Simulation summary

## 211 MAX phase Zr2AlC
DFT (r2SCAN) results
net magnetic moment μ: 0.0 Bohr magnetons per atom